Computed values

single H_ad on bare, dimerized Si(100) (buckled, p(2×2))
functional: transition-state theory on PBEsol with r2SCAN+rVV10's prefactor
remark: the same calculation in r2SCAN+rVV10 missed its lab check on barriers; the search for paths was incomplete; the prefactor is assumed, and may be tenfold off
per-path rate constant for hopping in the direction with the second-lowest barrier at 25 °C: 1.5e-16 s⁻¹
per-path rate constant for hopping in the direction with the second-lowest barrier at 100 °C: 1e-10 s⁻¹
per-path rate constant for hopping in the direction with the second-lowest barrier at 250 °C: 0.00046 s⁻¹
per-path rate constant for hopping in the direction with the second-lowest barrier at 400 °C: 2.3 s⁻¹

SnO2:Sb (P42/mnm, 2.08% of Sn sites, [Sb] = 5.7×10²⁰ cm⁻³), periodic dopants in the neutral charge state, lattice vectors of the r2SCAN-relaxed undoped host, spin-orbit effects omitted
functional: TASK on r2SCAN geometries
remark: not checked against measurements
shift of the valence band maximum on doping, referenced to the host atomic cores: -0.022 eV
retained spectral weight at the valence band maximum (VBM): 98 %
Sb contribution to the valence band maximum: 0.0 %
doping-induced conduction band edge shift (aligned at the host cores): -0.120 eV
Bloch character retained by the conduction band edge: 98 %
Sb contribution to the conduction band minimum: 3.7 %

low quartz (silica), nitrogen–phosphorus complex (N_O–P_Si), charge +1, C1 symmetry, atom: the defect's N, with 1 P and 1 Si as neighbours
functional: PBEsol at r2SCAN's lattice
largest wavenumber from the one-atom partial Hessian (rest of the lattice frozen): 994 cm^-1

adsorbed C2H4 on the Mo–Si-terminated t-MoSi2(110) surface (t = tetragonal)
functional: optB88-vdW//rev-vdW-DF2
remark: the same calculation in rev-vdW-DF2 missed its lab check on binding energies
Gibbs adsorption energy within the harmonic approximation at 200 °C and 10 Pa: 0.12 eV
Gibbs adsorption energy within the harmonic approximation at 300 °C and 10 Pa: 0.39 eV
Gibbs adsorption energy within the harmonic approximation at 400 °C and 10 Pa: 0.65 eV